| Crystal | System | Theory | Remark | Result |
|---|---|---|---|---|
| aqueous Al-N scission with H3PO4 as the etching species (Al(OH)2(H2O)-NH2 cluster for AlN) | 3 additional explicit water molecules, 1 M etchant, pathway in which the metal first binds the incoming group | r²SCAN-D4/SMD//B3LYP-D4 | this method missed its lab check; the change with temperature is unreliable; the metal has fewer neighbors than in many solids, so may react far more easily than its film; the metal may hold too few waters; ωB97M-V's barriers on metals are below measured ones | log10 of the Eyring rate per bond in s⁻¹ (80 °C, 1 mol/L of etchant) 6.9; log10 of the Eyring rate per bond in s⁻¹ (160 °C, 1 mol/L of etchant) 8.2 |
| HF2⁻-mediated Ge–O cleavage of Ge(OH)F2-OSiH3, a cluster model of oxidized SiGe, in aqueous solution | with 3 extra explicit water molecules and 1 M etchant, via an associative route | ωB97M-V/C-PCM//B3LYP-D4 | this method missed its lab check; the change with temperature is unreliable | log10 of the Eyring rate per bond in s⁻¹ (80 °C, 1 mol/L of etchant) 6.5 |
| the aqueous cleavage of the Al-N bond of AlCl2(H2O)-NHAl(OH)2(H2O) (a cluster model of AlN) by HF | 3 further explicit waters, etchant at 1 mol/L, a path on which the metal first binds the new group | ωB97M-V/C-PCM//B3LYP-D4 | this method missed its lab check; the change with temperature is unreliable; the metal has fewer neighbors than in many solids, so may react far more easily than its film; the metal may hold too few waters; ωB97M-V's barriers on metals are below measured ones; forms with a further bridge, which can be much lower, were left out | log10 of the Eyring rate per bond in s⁻¹ (80 °C, 1 mol/L of etchant) 4.3 |
| wet-etch step in which aqueous OH⁻ breaks the Si-O bond of the SiO2 cluster model Si(OSiH3)(OH)2-OSiH3 | no further explicit waters, etchant at 1 mol/L, associative path | ωB97M-V/C-PCM//B3LYP-D4 | this method missed its lab check; the change with temperature is unreliable; with so few waters the barrier may be far off | log10 of the Eyring rate per bond in s⁻¹ (80 °C, 1 mol/L of etchant) 5.3 |